Calculated properties

Task: estimate the r2SCAN+rVV10 with HSE06 band edges result for a film of Se (10-10) on Si (110), lattice match 2.
Answer: valence band offset (Se relative to Si) 0.0179 eV and conduction band offset (Se relative to Si) 0.477 eV

Q: What does r2SCAN+rVV10 with HSE06 band edges give for a film of CeO2 (110) on Si (110), lattice match 2?
A: The valence band offset (CeO2 relative to Si) is -2.40 eV and the conduction band offset (CeO2 relative to Si) is -0.0400 eV.

Task: estimate the r2SCAN+rVV10 with HSE06 band edges result for a film of AlInN2 (110) [wurtzite (10-10)] on CaCl2 (100).
Answer: valence band offset (AlInN2 relative to CaCl2) 1.86 eV and conduction band offset (AlInN2 relative to CaCl2) -2.67 eV

Q: What does r2SCAN+rVV10 with HSE06 band edges give for a film of CaF2 (111) on SiO2 (110) (I-42d)?
A: The valence band offset (CaF2 relative to SiO2) is -0.973 eV and the conduction band offset (CaF2 relative to SiO2) is 0.692 eV.

Task: estimate the r2SCAN+rVV10 with HSE06 band edges result for P-3m1 Mg3Sb2(0001) on P-4m2 Si3Ge(110) [diamond structure (100)].
Answer: valence band offset (Mg3Sb2 relative to Si3Ge) 0.270 eV and conduction band offset (Mg3Sb2 relative to Si3Ge) -0.0369 eV

Q: What does r2SCAN+rVV10 with HSE06 band edges give for a film of BaB2Se6 (001) on Si (110), lattice match 2?
A: The valence band offset (BaB2Se6 relative to Si) is -1.28 eV and the conduction band offset (BaB2Se6 relative to Si) is 0.199 eV.

Q: What does r2SCAN+rVV10 with HSE06 band edges give for P-3m1 Ag2BaS2(0001) on P63/mmc MoSe2(0001)?
A: The valence band offset (Ag2BaS2 relative to MoSe2) is 0.114 eV and the conduction band offset (Ag2BaS2 relative to MoSe2) is 0.699 eV.

Q: What does r2SCAN+rVV10 with HSE06 band edges give for a film of La3TaO7 (110) on GaAs (111)A, lattice match 2?
A: The valence band offset (La3TaO7 relative to GaAs) is -2.78 eV and the conduction band offset (La3TaO7 relative to GaAs) is 0.838 eV.

Task: estimate the r2SCAN+rVV10 with HSE06 band edges result for a film of SrCuAs (0001) on WSe2 (0001).
Answer: valence band offset (SrCuAs relative to WSe2) 1.39 eV and conduction band offset (SrCuAs relative to WSe2) 0.499 eV

Task: estimate the r2SCAN+rVV10 with HSE06 band edges result for a film of YN (100) on tetragonal ZrO2 (001).
Answer: valence band offset (YN relative to ZrO2) 2.50 eV and conduction band offset (YN relative to ZrO2) -2.13 eV

Task: estimate the r2SCAN+rVV10 with HSE06 band edges result for a film of Bi2O2S (110) on KLaS2 (0001).
Answer: valence band offset (Bi2O2S relative to KLaS2) -0.127 eV and conduction band offset (Bi2O2S relative to KLaS2) -2.24 eV

Q: What does r2SCAN+rVV10 with HSE06 band edges give for a film of SrTiN2 (001) on Si (100)?
A: The valence band offset (SrTiN2 relative to Si) is -1.04 eV and the conduction band offset (SrTiN2 relative to Si) is -0.236 eV.

Q: What does r2SCAN+rVV10 with HSE06 band edges give for a film of Nd2O2Te (103) on Dy2O2Te (103) (remark: 4f levels left out)?
A: The valence band offset (Nd2O2Te relative to Dy2O2Te) is -0.205 eV and the conduction band offset (Nd2O2Te relative to Dy2O2Te) is 0.300 eV.

Q: What does r2SCAN+rVV10 with HSE06 band edges give for a film of BaMg2Sb2 (10-11) on BiFeO3 (11-20)?
A: The valence band offset (BaMg2Sb2 relative to BiFeO3) is 2.47 eV and the conduction band offset (BaMg2Sb2 relative to BiFeO3) is 0.258 eV.

Task: estimate the r2SCAN+rVV10 with HSE06 band edges result for a film of Ge2As2Te5 (0001) on GaAs (111)A, lattice match 2.
Answer: valence band offset (Ge2As2Te5 relative to GaAs) -0.306 eV and conduction band offset (Ge2As2Te5 relative to GaAs) -1.16 eV

Q: What does r2SCAN+rVV10 with HSE06 band edges give for a film of WSe2 (0001) on GaSb (111)A?
A: The valence band offset (WSe2 relative to GaSb) is -1.01 eV and the conduction band offset (WSe2 relative to GaSb) is -0.205 eV.

Q: What does r2SCAN+rVV10 with HSE06 band edges give for P-1 Nb2Se9(010) on C2/m AlNbO4(001)?
A: The valence band offset (Nb2Se9 relative to AlNbO4) is 3.99 eV and the conduction band offset (Nb2Se9 relative to AlNbO4) is 0.358 eV.

Task: estimate the r2SCAN+rVV10 with HSE06 band edges result for a film of CaSnF6 (01-12) on Xe (110), lattice match 3.
Answer: valence band offset (CaSnF6 relative to Xe) -3.24 eV and conduction band offset (CaSnF6 relative to Xe) -2.24 eV

Task: estimate the r2SCAN+rVV10 with HSE06 band edges result for a film of Y3Al5O12 (110) on LuNiSb (110).
Answer: valence band offset (Y3Al5O12 relative to LuNiSb) -4.77 eV and conduction band offset (Y3Al5O12 relative to LuNiSb) 1.14 eV

Task: estimate the r2SCAN+rVV10 with HSE06 band edges result for P-31m Li2ZrF6(10-10) on Pca21 HfO2(110).
Answer: valence band offset (Li2ZrF6 relative to HfO2) -3.94 eV and conduction band offset (Li2ZrF6 relative to HfO2) -1.00 eV

Task: estimate the r2SCAN+rVV10 with HSE06 band edges result for a film of SrS (100) on SnO2 (100).
Answer: valence band offset (SrS relative to SnO2) 2.46 eV and conduction band offset (SrS relative to SnO2) 3.03 eV

Task: estimate the r2SCAN+rVV10 with HSE06 band edges result for a film of Ag3PSe4 (010) on BaTe3 (100).
Answer: valence band offset (Ag3PSe4 relative to BaTe3) 0.207 eV and conduction band offset (Ag3PSe4 relative to BaTe3) 0.152 eV

Task: estimate the r2SCAN+rVV10 with HSE06 band edges result for a film of KNdTe2 (10-14) on SnO2 (100), lattice match 2 (remark: 4f levels left out).
Answer: valence band offset (KNdTe2 relative to SnO2) 3.13 eV and conduction band offset (KNdTe2 relative to SnO2) 1.86 eV

Task: estimate the r2SCAN+rVV10 with HSE06 band edges result for a film of XeF4 (11-1) on AgCoO2 (0001).
Answer: valence band offset (XeF4 relative to AgCoO2) -1.58 eV and conduction band offset (XeF4 relative to AgCoO2) 0.276 eV

Task: estimate the r2SCAN+rVV10 with HSE06 band edges result for P-3m1 CaMg2N2(0001) on Pm-3m Sr3BiN(110).
Answer: valence band offset (CaMg2N2 relative to Sr3BiN) -1.45 eV and conduction band offset (CaMg2N2 relative to Sr3BiN) 1.13 eV

Q: What does r2SCAN+rVV10 with HSE06 band edges give for a film of YTaO4 (001) on Ca2Ta2O7 (100)?
A: The valence band offset (YTaO4 relative to Ca2Ta2O7) is -1.18 eV and the conduction band offset (YTaO4 relative to Ca2Ta2O7) is 0.743 eV.

Task: estimate the r2SCAN+rVV10 with HSE06 band edges result for a film of MgSiAs2 (001) on rhombohedral GeTe (11-20).
Answer: valence band offset (MgSiAs2 relative to GeTe) -0.766 eV and conduction band offset (MgSiAs2 relative to GeTe) 0.285 eV

Q: What does r2SCAN+rVV10 with HSE06 band edges give for a film of RbTmO2 (0001) on SnO2 (101) (remark: 4f levels left out)?
A: The valence band offset (RbTmO2 relative to SnO2) is 2.30 eV and the conduction band offset (RbTmO2 relative to SnO2) is 4.56 eV.

Q: What does r2SCAN+rVV10 with HSE06 band edges give for a film of GaSb (110) on ferroelectric orthorhombic HfO2 (110)?
A: The valence band offset (GaSb relative to HfO2) is 4.57 eV and the conduction band offset (GaSb relative to HfO2) is -0.857 eV.

Q: What does r2SCAN+rVV10 with HSE06 band edges give for a film of CsAuCl3 (001) on CaWO4 (001)?
A: The valence band offset (CsAuCl3 relative to CaWO4) is 2.57 eV and the conduction band offset (CsAuCl3 relative to CaWO4) is -2.17 eV.

Task: estimate the r2SCAN+rVV10 with HSE06 band edges result for a film of FeAs2 (101) on monoclinic Ga2O3 (100).
Answer: valence band offset (FeAs2 relative to Ga2O3) 3.20 eV and conduction band offset (FeAs2 relative to Ga2O3) 0.351 eV

Task: estimate the r2SCAN+rVV10 with HSE06 band edges result for a film of Ar (100) on MgS (100), lattice match 2.
Answer: valence band offset (Ar relative to MgS) -5.35 eV and conduction band offset (Ar relative to MgS) 1.23 eV